{"formula": "RuSi2", "sg": "Cmce", "xc": "AMSET without the carriers' screening of phonons (r2SCAN's bands fitted to HSE06's, with spin-orbit coupling)", "polar optical phonon (POP) fraction of intrinsic hole scattering at 600 K [%]": 100, "p-type power factor anisotropy at 600 K (AMSET, best-axis peak over worst-axis value at the same doping)": 1.5, "p-type PF_max (AMSET, best axis, 600 K) [μW/(cm K²)]": 10.1, "AMSET electrical conductivity at 600 K for a hole concentration of 10¹⁹ cm⁻³ [S/cm]": 279, "hole drift mobility μ computed using AMSET at a carrier density of 10¹⁹ cm⁻³ and 600 K [cm²/(V s)]": 174}
{"formula": "CdMgTeSe", "sg": "R3m", "xc": "AMSET without the carriers' screening of phonons (r2SCAN's bands fitted to HSE06's, with spin-orbit coupling)", "polar optical phonon (POP) fraction of intrinsic hole scattering at 600 K [%]": 94, "p-type power factor anisotropy at 600 K (AMSET, best-axis peak over worst-axis value at the same doping)": 96.6, "p-type PF_max (AMSET, best axis, 600 K) [μW/(cm K²)]": 9.1, "AMSET electrical conductivity at 600 K for a hole concentration of 10¹⁹ cm⁻³ [S/cm]": 36, "hole drift mobility μ computed using AMSET at a carrier density of 10¹⁹ cm⁻³ and 600 K [cm²/(V s)]": 22}
{"formula": "InZnAsS", "sg": "R3m", "xc": "AMSET without the carriers' screening of phonons (r2SCAN's bands fitted to HSE06's, with spin-orbit coupling)", "polar optical phonon (POP) fraction of intrinsic hole scattering at 600 K [%]": 92, "p-type power factor anisotropy at 600 K (AMSET, best-axis peak over worst-axis value at the same doping)": 26.9, "p-type PF_max (AMSET, best axis, 600 K) [μW/(cm K²)]": 14.4, "AMSET electrical conductivity at 600 K for a hole concentration of 10¹⁹ cm⁻³ [S/cm]": 51, "hole drift mobility μ computed using AMSET at a carrier density of 10¹⁹ cm⁻³ and 600 K [cm²/(V s)]": 32}
{"formula": "Mg3SeS2", "sg": "Cc", "xc": "AMSET without the carriers' screening of phonons (r2SCAN's bands fitted to HSE06's, with spin-orbit coupling)", "polar optical phonon (POP) fraction of intrinsic hole scattering at 600 K [%]": 81, "p-type power factor anisotropy at 600 K (AMSET, best-axis peak over worst-axis value at the same doping)": 2.1, "p-type PF_max (AMSET, best axis, 600 K) [μW/(cm K²)]": 5.0, "AMSET electrical conductivity at 600 K for a hole concentration of 10¹⁹ cm⁻³ [S/cm]": 2, "hole drift mobility μ computed using AMSET at a carrier density of 10¹⁹ cm⁻³ and 600 K [cm²/(V s)]": 1}
{"formula": "Sb4Te3S3", "sg": "R3m", "xc": "AMSET without the carriers' screening of phonons (r2SCAN's bands fitted to HSE06's, with spin-orbit coupling)", "polar optical phonon (POP) fraction of intrinsic hole scattering at 600 K [%]": 91, "p-type power factor anisotropy at 600 K (AMSET, best-axis peak over worst-axis value at the same doping)": 15.1, "p-type PF_max (AMSET, best axis, 600 K) [μW/(cm K²)]": 9.8, "AMSET electrical conductivity at 600 K for a hole concentration of 10¹⁹ cm⁻³ [S/cm]": 41, "hole drift mobility μ computed using AMSET at a carrier density of 10¹⁹ cm⁻³ and 600 K [cm²/(V s)]": 20}
{"formula": "Al2ZnSe2S2", "sg": "C2", "xc": "AMSET without the carriers' screening of phonons (r2SCAN's bands fitted to HSE06's, with spin-orbit coupling)", "polar optical phonon (POP) fraction of intrinsic hole scattering at 600 K [%]": 91, "p-type power factor anisotropy at 600 K (AMSET, best-axis peak over worst-axis value at the same doping)": 12.5, "p-type PF_max (AMSET, best axis, 600 K) [μW/(cm K²)]": 23.2, "AMSET electrical conductivity at 600 K for a hole concentration of 10¹⁹ cm⁻³ [S/cm]": 6, "hole drift mobility μ computed using AMSET at a carrier density of 10¹⁹ cm⁻³ and 600 K [cm²/(V s)]": 4}
{"formula": "Cu2Ga2Te3S", "sg": "C2", "xc": "AMSET without the carriers' screening of phonons (r2SCAN's bands fitted to HSE06's, with spin-orbit coupling)", "polar optical phonon (POP) fraction of intrinsic hole scattering at 600 K [%]": 92, "p-type power factor anisotropy at 600 K (AMSET, best-axis peak over worst-axis value at the same doping)": 1.2, "p-type PF_max (AMSET, best axis, 600 K) [μW/(cm K²)]": 28.0, "AMSET electrical conductivity at 600 K for a hole concentration of 10¹⁹ cm⁻³ [S/cm]": 68, "hole drift mobility μ computed using AMSET at a carrier density of 10¹⁹ cm⁻³ and 600 K [cm²/(V s)]": 42}
{"formula": "chalcopyrite magnesium silicon phosphide", "sg": "I-42d", "xc": "AMSET without the carriers' screening of phonons (r2SCAN's bands fitted to HSE06's, with spin-orbit coupling)", "polar optical phonon (POP) fraction of intrinsic hole scattering at 600 K [%]": 88, "p-type power factor anisotropy at 600 K (AMSET, best-axis peak over worst-axis value at the same doping)": 1.3, "p-type PF_max (AMSET, best axis, 600 K) [μW/(cm K²)]": 21.0, "AMSET electrical conductivity at 600 K for a hole concentration of 10¹⁹ cm⁻³ [S/cm]": 32, "hole drift mobility μ computed using AMSET at a carrier density of 10¹⁹ cm⁻³ and 600 K [cm²/(V s)]": 20}
{"formula": "Mg2HgZn2Se5", "sg": "I-4m2", "xc": "AMSET without the carriers' screening of phonons (r2SCAN's bands fitted to HSE06's, with spin-orbit coupling)", "polar optical phonon (POP) fraction of intrinsic hole scattering at 600 K [%]": 95, "p-type power factor anisotropy at 600 K (AMSET, best-axis peak over worst-axis value at the same doping)": 22.4, "p-type PF_max (AMSET, best axis, 600 K) [μW/(cm K²)]": 7.8, "AMSET electrical conductivity at 600 K for a hole concentration of 10¹⁹ cm⁻³ [S/cm]": 6, "hole drift mobility μ computed using AMSET at a carrier density of 10¹⁹ cm⁻³ and 600 K [cm²/(V s)]": 3}
{"formula": "Cu2SiTe3", "sg": "Cc", "case": "temperature: 600, bands: hse06, carriers: holes, doping: 19", "xc": "AMSET without the carriers' screening of phonons (r2SCAN's bands fitted to HSE06's, with spin-orbit coupling)", "polar optical phonon (POP) fraction of intrinsic hole scattering at 600 K [%]": 79, "hole POP scattering rate at 600 K (undoped crystal) [per ps]": 12.6, "AMSET electrical conductivity at 600 K for a hole concentration of 10¹⁹ cm⁻³ [S/cm]": 259, "AMSET thermopower at 600 K for 10¹⁹ cm⁻³ hole doping [μV/K]": 304}
{"formula": "wurtzite-kesterite ZnAg2SiS4", "xc": "AMSET without the carriers' screening of phonons (r2SCAN's bands fitted to HSE06's, with spin-orbit coupling)", "polar optical phonon (POP) fraction of intrinsic hole scattering at 600 K [%]": 93, "p-type power factor anisotropy at 600 K (AMSET, best-axis peak over worst-axis value at the same doping)": 1.2, "p-type PF_max (AMSET, best axis, 600 K) [μW/(cm K²)]": 4.4, "AMSET electrical conductivity at 600 K for a hole concentration of 10¹⁹ cm⁻³ [S/cm]": 4, "hole drift mobility μ computed using AMSET at a carrier density of 10¹⁹ cm⁻³ and 600 K [cm²/(V s)]": 2}
{"formula": "Sn2BeMgP4", "sg": "I-4", "xc": "AMSET without the carriers' screening of phonons (r2SCAN's bands fitted to HSE06's, with spin-orbit coupling)", "polar optical phonon (POP) fraction of intrinsic hole scattering at 600 K [%]": 89, "p-type power factor anisotropy at 600 K (AMSET, best-axis peak over worst-axis value at the same doping)": 1.0, "p-type PF_max (AMSET, best axis, 600 K) [μW/(cm K²)]": 38.3, "AMSET electrical conductivity at 600 K for a hole concentration of 10¹⁹ cm⁻³ [S/cm]": 58, "hole drift mobility μ computed using AMSET at a carrier density of 10¹⁹ cm⁻³ and 600 K [cm²/(V s)]": 36}
{"formula": "potassium monophosphide (KP)", "sg": "P212121", "xc": "AMSET without the carriers' screening of phonons (r2SCAN's bands fitted to HSE06's, with spin-orbit coupling)", "polar optical phonon (POP) fraction of intrinsic hole scattering at 600 K [%]": 97, "p-type power factor anisotropy at 600 K (AMSET, best-axis peak over worst-axis value at the same doping)": 15.3, "p-type PF_max (AMSET, best axis, 600 K) [μW/(cm K²)]": 8.5, "AMSET electrical conductivity at 600 K for a hole concentration of 10¹⁹ cm⁻³ [S/cm]": 4, "hole drift mobility μ computed using AMSET at a carrier density of 10¹⁹ cm⁻³ and 600 K [cm²/(V s)]": 2}
{"formula": "Cu2TeSe3", "sg": "Cc", "xc": "AMSET without the carriers' screening of phonons (r2SCAN's bands fitted to HSE06's, with spin-orbit coupling)", "polar optical phonon (POP) fraction of intrinsic hole scattering at 600 K [%]": 87, "p-type power factor anisotropy at 600 K (AMSET, best-axis peak over worst-axis value at the same doping)": 4.1, "p-type PF_max (AMSET, best axis, 600 K) [μW/(cm K²)]": 36.1, "AMSET electrical conductivity at 600 K for a hole concentration of 10¹⁹ cm⁻³ [S/cm]": 31, "hole drift mobility μ computed using AMSET at a carrier density of 10¹⁹ cm⁻³ and 600 K [cm²/(V s)]": 20}
{"formula": "MgCu2SiSe4", "sg": "Pmn21", "xc": "AMSET without the carriers' screening of phonons (r2SCAN's bands fitted to HSE06's, with spin-orbit coupling)", "polar optical phonon (POP) fraction of intrinsic hole scattering at 600 K [%]": 96, "p-type power factor anisotropy at 600 K (AMSET, best-axis peak over worst-axis value at the same doping)": 4.3, "p-type PF_max (AMSET, best axis, 600 K) [μW/(cm K²)]": 16.5, "AMSET electrical conductivity at 600 K for a hole concentration of 10¹⁹ cm⁻³ [S/cm]": 18, "hole drift mobility μ computed using AMSET at a carrier density of 10¹⁹ cm⁻³ and 600 K [cm²/(V s)]": 11}
{"formula": "Cd5TeSe4", "sg": "P3m1", "xc": "AMSET without the carriers' screening of phonons (r2SCAN's bands fitted to HSE06's, with spin-orbit coupling)", "polar optical phonon (POP) fraction of intrinsic hole scattering at 600 K [%]": 87, "p-type power factor anisotropy at 600 K (AMSET, best-axis peak over worst-axis value at the same doping)": 1000, "p-type PF_max (AMSET, best axis, 600 K) [μW/(cm K²)]": 2.9, "AMSET electrical conductivity at 600 K for a hole concentration of 10¹⁹ cm⁻³ [S/cm]": 27, "hole drift mobility μ computed using AMSET at a carrier density of 10¹⁹ cm⁻³ and 600 K [cm²/(V s)]": 17}